| Formula | Case | Method | Remark | Result |
|---|---|---|---|---|
| one hydrogen atom introduced into the amorphous Ir₄₅Ta₅₅ structure | in one cell, at the highest saddle of the easiest endless path, with nearby atoms Ir 1.70, Ta 1.86, Ta 1.86 Å away, without zero-point energy | PBEsol on rescaled r2SCAN geometries | the same calculation in r2SCAN missed its lab check on diffusion barriers; for H in metallic glasses such barriers are mostly above the measured ones; a learned potential made the glass | per-atom activation energy of the permeation coefficient with H₂ gas as the reference state 0.41 eV; energy barrier to diffusion E_diff 0.91 eV |
| one oxygen atom introduced into the amorphous Ta₅₀N₃₂O₁₈ structure | single cell, highest saddle point on the lowest-barrier percolation path, Ta neighbors at 1.99, 2.02 and 2.08 Å, no ZPE correction | PBEsol on rescaled r2SCAN geometries | not checked against measurements; exchange with the host's own atoms wasn't searched, and may be easier; for H in metallic glasses such barriers are mostly above the measured ones; a learned potential made the glass | activation energy of permeability (per atom, from triplet-state O₂ gas) -1.39 eV; energy barrier to diffusion E_diff 2.93 eV |
| an extra N atom in amorphous WSi2 | in one cell, at the highest saddle of the easiest endless path, with nearby atoms Si 1.79, Si 1.83, W 2.13, W 2.16 Å away, without zero-point energy | r2SCAN | not checked against measurements; for H in metallic glasses such barriers are mostly above the measured ones; a learned potential made the glass | per-atom activation energy of the permeation coefficient with N₂ gas as the reference state 1.22 eV; energy barrier to diffusion E_diff 2.32 eV |
| one hydrogen atom introduced into the amorphous Mo₂C structure | single cell, highest saddle point on the lowest-barrier percolation path, Mo neighbors at 1.75, 1.80 and 1.81 Å, no ZPE correction | RPBE on rescaled r2SCAN geometries | not checked against measurements; for H in metallic glasses such barriers are mostly above the measured ones; a learned potential made the glass | per-atom activation energy of the permeation coefficient with H₂ gas as the reference state 0.82 eV; energy barrier to diffusion E_diff 0.79 eV |
| one carbon atom introduced into the amorphous Ru₅₀Ta₅₀ structure | in one cell, at the highest saddle of the easiest endless path, with nearby atoms Ru 1.92, Ru 2.05, Ta 2.07, Ta 2.16 Å away, without zero-point energy | r2SCAN | not checked against measurements; for H in metallic glasses such barriers are mostly above the measured ones; a learned potential made the glass | activation energy of permeation (per atom, from diamond) 1.12 eV; energy barrier to diffusion E_diff 2.13 eV |
| one nitrogen atom introduced into the amorphous TiSi structure | in one cell, at the highest saddle of the easiest endless path, with nearby atoms Si 1.77, Ti 2.00, Ti 2.04, Ti 2.16, Ti 2.34 Å away, without zero-point energy | r2SCAN | not checked against measurements; for H in metallic glasses such barriers are mostly above the measured ones; a learned potential made the glass | per-atom activation energy of the permeation coefficient with N₂ gas as the reference state 0.04 eV; energy barrier to diffusion E_diff 2.38 eV |
| an extra H atom in amorphous Ti37Al27C36 | mean over cells, without zero-point energy | r2SCAN | not checked against measurements; for H in metallic glasses such barriers are mostly above the measured ones; a learned potential made the glass | per-atom activation energy of the permeation coefficient with H₂ gas as the reference state 0.55 eV; energy barrier to diffusion E_diff 1.03 eV |
| one oxygen atom introduced into the amorphous WN structure | zero-point energy omitted, average of the model structures | RPBE on rescaled r2SCAN geometries | not checked against measurements; one hop may have a higher saddle; an unconverged hop may be higher; leaves out a cell with no converged saddle; for H in metallic glasses such barriers are mostly above the measured ones; a learned potential made the glass | activation energy of permeability (per atom, from triplet-state O₂ gas) 0.30 eV |
| one fluorine atom introduced into the amorphous WSi₂ structure | zero-point energy omitted, average of the model structures | r2SCAN | not checked against measurements; a cell of the glass isn't fully settled; an unconverged hop may be higher; for H in metallic glasses such barriers are mostly above the measured ones; a learned potential made the glass | per-atom activation energy of the permeation coefficient with F₂ gas as the reference state -0.32 eV |
| one nitrogen atom introduced into the amorphous Ti₃₇Al₂₇C₃₆ structure | zero-point energy omitted, average of the model structures | PBEsol on rescaled r2SCAN geometries | not checked against measurements; for H in metallic glasses such barriers are mostly above the measured ones; a learned potential made the glass | per-atom activation energy of the permeation coefficient with N₂ gas as the reference state -0.57 eV |
| one carbon atom introduced into the amorphous Ti₄₂Si₈N₅₀ structure | zero-point energy omitted, average of the model structures | PBEsol on rescaled r2SCAN geometries | not checked against measurements; the glass itself settled at a saddle, which makes this unsure; for H in metallic glasses such barriers are mostly above the measured ones; a learned potential made the glass | activation energy of permeation (per atom, from diamond) 2.90 eV |
| one oxygen atom introduced into the amorphous Ta₅₀Si₂₀N₃₀ structure | in one cell, at the highest saddle of the easiest endless path, with nearby atoms Si 1.75, Ta 2.05, Ta 2.19, Ta 2.21 Å away, without zero-point energy | RPBE on rescaled r2SCAN geometries | not checked against measurements; for H in metallic glasses such barriers are mostly above the measured ones; a learned potential made the glass | activation energy of permeability (per atom, from triplet-state O₂ gas) -0.63 eV; energy barrier to diffusion E_diff 2.26 eV |
| an extra B atom in amorphous MoN | in one cell, at the highest saddle of the easiest endless path, with nearby atoms N 1.43, N 1.45, Mo 2.09, Mo 2.31, Mo 2.40, Mo 2.45, Mo 2.61 Å away, without zero-point energy | r2SCAN | not checked against measurements; the chain of hops may not join up in DFT; for H in metallic glasses such barriers are mostly above the measured ones; a learned potential made the glass | activation energy of permeation (per atom, from α-rhombohedral B) 2.07 eV; energy barrier to diffusion E_diff 3.22 eV |
| one chlorine atom introduced into the amorphous Ta₂N structure | zero-point energy omitted, average of the model structures | r2SCAN | not checked against measurements; a saddle's energy may be too low, if the glass itself settled; an unconverged hop may be higher; a cell of the glass isn't fully settled; for H in metallic glasses such barriers are mostly above the measured ones; a learned potential made the glass | per-atom activation energy of the permeation coefficient with Cl₂ gas as the reference state 2.79 eV |
| an extra O atom in amorphous TiSi | mean over cells, without zero-point energy | r2SCAN | not checked against measurements; for H in metallic glasses such barriers are mostly above the measured ones; a learned potential made the glass | activation energy of permeability (per atom, from triplet-state O₂ gas) -2.01 eV |
| one hydrogen atom introduced into the amorphous Ta₅₀N₃₂O₁₈ structure | single cell, highest saddle point on the lowest-barrier percolation path, Ta neighbors at 1.86, 1.93 and 1.96 Å, no ZPE correction | PBEsol on rescaled r2SCAN geometries | not checked against measurements; for H in metallic glasses such barriers are mostly above the measured ones; a learned potential made the glass | per-atom activation energy of the permeation coefficient with H₂ gas as the reference state 0.41 eV; energy barrier to diffusion E_diff 1.14 eV |
| one carbon atom introduced into the amorphous TiSi structure | in one cell, at the highest saddle of the easiest endless path, with nearby atoms Si 1.80, Ti 1.99, Ti 2.12, Ti 2.15 Å away, without zero-point energy | RPBE on rescaled r2SCAN geometries | not checked against measurements; for H in metallic glasses such barriers are mostly above the measured ones; a learned potential made the glass | activation energy of permeation (per atom, from diamond) 1.43 eV; energy barrier to diffusion E_diff 2.05 eV |